First-principles data

Calculations on C₂CoLu (P4/nmm) with phonons alone in PBEsol, at 300 K yield a mean free path of electrons at 300 K of 16.1 nm.
With phonons alone in PBEsol, at 300 K, we obtain for Be₂Ir (I4/mmm) a mean free path of electrons at 300 K of 12.4 nm.